r2SCAN run on BaMgPt2O6 (P63/mcm) finished: volume = 15.0 Å³/atom
r2SCAN run on ScWB4 (Cmmm) finished: volume = 9.9 Å³/atom
r2SCAN run on TiGeO4 (P21/c) finished: volume = 9.9 Å³/atom
r2SCAN+rVV10 run on Zn12GaAl3Sb8Te10 (P21212) finished: volume = 29.1 Å³/atom
r2SCAN run on NH4Ga4F12 (P3m1) finished: volume = 11.2 Å³/atom
r2SCAN run on Nb12SnGe3 (R-3c) finished: volume = 17.5 Å³/atom
HSE06 run on NaLiZn4In2Te8 (P-42m) finished: volume = 32.1 Å³/atom
r2SCAN+rVV10 run on LiZrIrSn (F-43m) finished: volume = 16.7 Å³/atom
r2SCAN run on Si2O3 (disilicon trioxide) (R-3c) finished: volume = 15.3 Å³/atom
r2SCAN run on InSnO2 (I4mm) finished: volume = 20.8 Å³/atom
r2SCAN run on Al3B8 (Cmmm) finished: volume = 9.0 Å³/atom
r2SCAN+U+rVV10 run on VOF4 (P21/m) finished: volume = 13.1 Å³/atom
r2SCAN run on Li2Zr2N3 (R-3m) finished: volume = 10.7 Å³/atom
r2SCAN+rVV10 run on ZrRuIrIn (F-43m) finished: volume = 16.7 Å³/atom
r2SCAN run on YAlN2 (I-42d) finished: volume = 12.8 Å³/atom
r2SCAN run on Mg4HfW2O12 (R-3) finished: volume = 10.7 Å³/atom
HSE06 run on Sc2SnS4 (Fd-3m) finished: volume = 24.2 Å³/atom
r2SCAN run on ZrNbCN (P4/mmm) finished: volume = 11.7 Å³/atom
optB86b-vdW run on Y2Te3 (diyttrium tritelluride) (Cmcm) finished: volume = 31.6 Å³/atom
HSE06 run on Al2TiO5 (dialuminium titanium pentaoxide) (Cm) finished: volume = 9.8 Å³/atom
r2SCAN run on ZnBe3O4 (I-42m) finished: volume = 7.9 Å³/atom
r2SCAN+D4 run on Ga5Bi2 (R-3m) finished: volume = 22.5 Å³/atom
r2SCAN run on LaNiSb (F-43m) finished: volume = 24.0 Å³/atom
r2SCAN+U run on Ag2CuO4 (P21/c) finished: volume = 11.9 Å³/atom